Calculated properties

r2SCAN meta-GGA predicts that a Ga atom (bonded to 5 O; to 4 O without the defect; 2.42 Å from the defect) at interstitial H (charge -1; as a hydroxyl; nearest metals Zn at 2.4 Å, Ga at 2.4 Å, Zn at 2.6 Å, Ga at 2.9 Å and Zn at 3.2 Å) in amorphous indium gallium zinc oxide with an atomic ratio of In:Ga:Zn = 1:3:6 (remark: such values missed their lab check; a learned potential made the glass; it may ionize in a larger cell; metals trap two of the electrons, and in HSE06 such forms are almost never as stable as charge +1) has a quadrupole coupling C_Q of ⁷¹Ga of 19.7 MHz and a field-gradient asymmetry η of 0.53.
r2SCAN+rVV10 gives SiPh(OMe)3 adsorbed on α-cristobalite SiO2(101) with 2.4 OSiMe3 and 2.4 OH per nm² (coverage 0.61 per nm², intact) (remark: one of several forms of this termination) a shortest hydrogen bond (O-H···O, from the surface's H to the acceptor) of 1.79 Å, a largest change in Si-O bond length on adsorption of 0.017 Å and a largest change in C-O bond length on adsorption of 0.014 Å.
harmonic transition-state theory on r2SCAN+rVV10//rev-vdW-DF2 gives the reaction Ti(C2H5)(CH3)Cl2* + H* → Ti(CH3)Cl2* + C2H6* on Al-terminated γ-TiAl(110) (remark: the same calculation in rev-vdW-DF2 missed its lab check on barriers; a much lower path may exist; the slab's lower magnetic state isn't used) a log10 of the forward rate constant in s⁻¹ (200 °C, per site at unit coverages) of -2.0, a log10 of the forward rate constant in s⁻¹ (300 °C, per site at unit coverages) of 0.7 and a log10 of the forward rate constant in s⁻¹ (400 °C, per site at unit coverages) of 2.7.
r2SCAN+rVV10 gives NH3 on hydroxylated monoclinic HfO2(-111) with 2.3 terminal and 2.3 bridging OH per nm² (coverage 0.76 per nm², intact) a net Bader charge on the adsorbate of 0.07 e and a vacuum level shift on adsorption of -0.46 eV.